Within WC, Ti2Ru (P-3m1) is found to have a V/N of 14.8 Å3/atom.